Simulation summary

Hf$_{2}$ZrBC$_{2}$ in #156, substitutional Ta impurity at the Zr site, 1 out of 4 / DFT (PBE) / energy of substitution -0.22 eV
Mg$_{2}$C$_{2}$O$_{3}$Se$_{3}$ in #5, substitutional N impurity at the O site (3-fold site), 1 out of 9 / DFT (PBE) / energy of substitution 3.30 eV
Ru$_{2}$Al$_{3}$ in #139, substitutional Zn impurity at the Al site (next to 6 Al and 8 Ru), 1 out of 15 / MACE-MPA-0 (machine-learned potential) / energy of substitution 1.36 eV
HfSTe in #156, substitutional As impurity at the Te site, 1 out of 9 / PBE+D3(BJ) / energy of substitution 0.82 eV
W$_{2}$MoSi$_{6}$ in #69, substitutional Ga impurity at the Si site (next to 1 Mo, 5 Si and 4 W), 1 out of 18 / DFT (PBE) (remark: doubtful: it includes the strain energy of another functional's geometry) / energy of substitution 0.55 eV
TaMo$_{3}$S$_{8}$ in #187, substitutional Cl impurity at the S site (site 1 of 4), 1 out of 24 / PBE+D3(BJ) / energy of substitution -0.51 eV
SrSi$_{2}$ (strontium disilicide) in #213, substitutional Pb impurity at the Si site, 1 out of 16 / rev-vdW-DF2 (remark: doubtful: it includes the strain energy of another functional's geometry) / energy of substitution 0.96 eV
Zr$_{3}$Si$_{5}$C$_{8}$ in #81, substitutional Sb impurity at the Si site (site 4 of 4), 1 out of 10 / DFT (PBEsol) (remark: doubtful: it includes the strain energy of another functional's geometry) / energy of substitution 2.30 eV